First-principles data

## β-MgPd3
r2SCAN results
heat of formation: -0.46 eV atom⁻¹

## orthorhombic In4LaZn2 [Cmmm, no. 65]
PBEsol results
V/N: 22.9 Å³/atom

## trigonal CsNb6Se8 [P-3, no. 147]
r²SCAN+rVV10 results
ρ_calc: 6.95 g/cc
E_hull (compound itself excluded from the hull): -3 meV per atom
cohesive energy: 5.31 eV atom⁻¹
density of states at the Fermi energy: 0.15 per eV per atom

## orthorhombic InNZr3 [Cmcm, no. 63]
PBEsol results
V/N: 18.1 Å³/atom

## orthorhombic K2O3Ti [Cmcm, no. 63]
r2SCAN results
ρ_calc: 3.04 g/cc
E_hull (compound itself excluded from the hull): -49 meV per atom
cohesive energy: 5.14 eV atom⁻¹
experiment: density 3.1 g/cm³

## trigonal AuO4Re [P3_121, no. 152]
r2SCAN results
ρ_calc: 6.89 g/cc
E_hull (compound itself excluded from the hull): 63 meV per atom
cohesive energy: 4.91 eV atom⁻¹

## tetragonal Cl2OTl4 [I-42m, no. 121]
HSE06 results
calculated energy band gap: 1.62 eV

## hexagonal STa [P-6m2, no. 187]
PBEsol results
V/N: 15.0 Å³/atom

## orthorhombic BrI2Se [Imm2, no. 44]
r2SCAN results
heat of formation: 0.01 eV atom⁻¹

## trigonal Be2MgN2 [P-3m1, no. 164]
r²SCAN with independent particles and HSE06's gap, where absorption reaches 1 per μm results
remark: by direct transitions alone, 1.19 eV above the indirect gap
photon energy at which the absorption coefficient reaches 1 μm⁻¹: 6.59 eV

## cubic TaTc3 [Fm-3m, no. 225]
r2SCAN results
V/N: 15.2 Å³/atom

## rhombohedral AlPS3Zn3 [R3m, no. 160]
PBE results
heat of formation: -0.76 eV atom⁻¹

## SrGaSiH [P3m1], temperature: 600, doping: 20
r2SCAN results
calculated E_g with SOC (negative values indicate band overlap): 0.68 eV

## tetragonal P3Rh4Sr [P4/mmm, no. 123]
r2SCAN results
heat of formation: -0.97 eV atom⁻¹

## monoclinic CaPt3Si2 [C2/m, no. 12]
r2SCAN results
total magnetic moment per atom: 0.00 μB/atom

## Tl2SrF4 [P-3m1]
r2SCAN results
ρ_calc: 6.50 g/cc
E_hull (compound itself excluded from the hull): 25 meV per atom
cohesive energy: 4.22 eV atom⁻¹